Computed values

At the HSE06 level, Zn3Hg5S8 (space group Pm) shows a density of 6.404 g/cm^3, a ⟨dNN⟩ of 2.435 angstrom, a lattice constant a of 7.049 angstrom, a b-axis lattice constant of 4.034 angstrom, a c-axis length of 13.49 angstrom and a ∠(a, c) of the conventional cell of 100.4 degrees.
According to r2SCAN+rVV10, 2H-CdI₂ (space group No. 164) has a density of 5.625 g/cm^3, a ⟨dNN⟩ of 3.000 angstrom, a lattice constant a of 4.254 angstrom, a c-axis length of 6.900 angstrom and an average distance from the Cd site to its 6 nearest neighbors of 3.000 angstrom. Measurements on CdI2 (P-3m1) find a density of 5.67 g/cm³ (α (C6)) and a = 4.24 Å (CdI2 type).
At the r²SCAN level, PtCo3Al4 (space group P4/mmm) shows a density of 8.276 g/cm^3, a ⟨dNN⟩ of 2.479 angstrom, a lattice constant a of 2.801 angstrom, a c-axis length of 12.27 angstrom and an average distance from the Pt site to its 8 nearest neighbors of 2.681 angstrom.
At the HSE06 level, H2 Li2 O1 S1 (space group No. 1) (P1 atomic arrangement with 58% mixed pairs) shows a density of 1.547 g/cm^3, a ⟨dNN⟩ of 1.441 angstrom, a lattice constant a of 6.782 angstrom, a b-axis lattice constant of 7.318 angstrom and a c-axis length of 7.377 angstrom.
According to r²SCAN, B4 Mg1 Si1 (space group No. 191) has a density of 2.973 g/cm^3, a ⟨dNN⟩ of 1.973 angstrom, a lattice constant a of 3.022 angstrom, a c-axis length of 6.756 angstrom and an average distance from the Si site to its 12 nearest neighbors of 2.374 angstrom.
According to PBEsol, the strontium tin fluoride SrSnF₆ (space group No. 166) has a density of 4.834 g/cm^3, a ⟨dNN⟩ of 2.062 angstrom, a lattice constant a of 7.266 angstrom, a c-axis length of 7.220 angstrom and an average distance from the Sn site to its 6 nearest neighbors of 1.976 angstrom.
At the r²SCAN level, intermetallic Mo₃Au (space group No. 223) shows a density of 12.66 g/cm^3, a ⟨dNN⟩ of 2.588 angstrom, a lattice constant a of 5.029 angstrom and an average distance from the Mo site to its 14 nearest neighbors of 2.922 angstrom.
At the r²SCAN level, B1 O1 P1 V1 (space group No. 129) shows a density of 3.608 g/cm^3, a ⟨dNN⟩ of 2.025 angstrom, a lattice constant a of 3.485 angstrom, a c-axis length of 8.239 angstrom and an average distance from the P site to its 4 nearest neighbors of 2.071 angstrom.